First-principles data

Compound & Symmetry & Case & Functional & Remark & Result \\
\hline
amorphous InGaZnO4 & - & O atom (bonded to 1 In, 1 Ga and 1 Zn; 2.58 Å from the defect) at an O vacancy (charge +2; the missing O was bonded to 1 Ga and 2 Zn; nearest metals Zn at 1.9 Å, Ga at 2.1 Å, Zn at 2.6 Å, Zn at 2.8 Å and Zn at 3.3 Å) & HSE06 on r2SCAN geometries & such values missed their lab check; a learned potential made the glass & quadrupole coupling C_Q of ¹⁷O 4.58 MHz \\
SiCl4 at the clean hexagonal La2O3(0001) surface & - & 0.83 intact molecules per nm² & r2SCAN+rVV10 & at best metastable, as a reacted form is lower in r2SCAN+rVV10 & net Bader charge on the adsorbate -0.03 e; vacuum level shift on adsorption 1.20 eV \\
cubic gold & #225 & isolated [111] nanowire with a diameter of 1.31 nm, made, 55-atom repeat unit & DFT (r2SCAN) & - & mean change in bond length on relaxing from the ideal cut -0.7 %; largest distance between nuclei across the wire 11.6 Å \\
Mo(110) with 3.6×10¹⁴ F/cm² on its terrace & - & etch step *MoO2F + *F → MoO2F2(g) (the Mo is an adatom, and takes F from the terrace), lateral cell area of 1.12 nm² & r2SCAN+rVV10 & - & Bader charge of the reacting F atom at the transition state -0.72 e \\
H2S on OH/H-terminated Ge(100)-(2×1), one of each per dimer, with the OH groups all on one side of the dimer row & - & 0.78 intact molecules per nm² & ωB97M-V//r2SCAN+rVV10 & not checked against measurements & adsorption energy (negative if bound) -0.40 eV \\
β-gallium oxide & - & Hg_Ga, Ga site, CN = 6 (O), d_avg = 2.00 Å, M = 2 μB (q = +1), 1 μB (q = 0) & DD-r2SCAN & such values missed their lab check & relaxation energy (charge +1, from the geometry of charge 0) 0.86 eV; Huang Rhys factor (charge +1, from the geometry of charge 0) 20; effective phonon energy (charge +1, along the +1/0 configuration coordinate) 35 meV; relaxation energy (charge 0, from the geometry of charge +1) 0.90 eV; Huang Rhys factor (charge 0, from the geometry of charge +1) 21; effective phonon energy (charge 0, along the +1/0 configuration coordinate) 35 meV \\
H-capped silicon (100)-(2×1) surface, one H on each atom of the dimers & - & reaction Si-H* + TiBr4 → Si-TiBr3* + HBr, lateral cell area: 1.18 nm² & r2SCAN+rVV10 & - & H-Br distance at the transition state (a bond that the reaction forms) 1.51 Å; Ti-Si distance at the transition state (a bond that the reaction forms) 2.62 Å; Si-H distance at the transition state (a bond that the reaction breaks) 2.18 Å; lower bound on the transition state's imaginary frequency 50 cm-1 \\
BMe3 adsorbed on Si0.5Ge0.5(100)-(2×1), with one H on each dimer atom & - & 0.82 intact molecules per nm² & rev-vdW-DF2//r2SCAN+rVV10 & not checked against measurements; one random arrangement of the alloy & adsorption energy (negative if bound) -0.28 eV \\
an isolated pair of neutral K and I atoms & - & lowest electronic state found, relative to the separate atoms & scalar-relativistic Hartree-Fock & not checked against measurements & interaction energy (1.2 Å apart) 94.55 eV; interaction energy (1.3 Å apart) 66.88 eV; interaction energy (1.4 Å apart) 47.53 eV; interaction energy (1.5 Å apart) 34.41 eV; interaction energy (1.6 Å apart) 25.25 eV; interaction energy (1.8 Å apart) 13.35 eV \\
gas-phase electron-impact dissociative ionization MoSF + e⁻ → S⁺ + MoF + 2e⁻ & - & - & PBE0-D3(BJ)//ωB97X-D3(BJ) & not checked against measurements & thermochemical threshold energy at 0 K 14.88 eV \\
dried non-crystalline SiO2 with strained, surface-exposed Si and free OH at an areal density of 1.4 nm⁻² & - & surface Si atom (bonded to 3 O, and to F of the adsorbate; 1.2 Å below the adsorbate-free surface's top heavy atom) beside reacted F2 (split into 2 × F (on Si)), adsorbate coverage of 0.69 per nm² & r2SCAN on r2SCAN+rVV10 geometries & one small patch, and a learned potential made the glass; the surface is metastable, as it has a lower form; other products may be lower & Bader charge of Si (ground state) 3.22 e; Bader charge of Si (with the core hole, counting its charge) 3.48 e \\
CH2C(CH)O* → CH2CO* + CH* on Ir(111) & - & - & optB88-vdW//rev-vdW-DF2 & not checked against measurements & reaction energy (each species adsorbed separately) -0.68 eV \\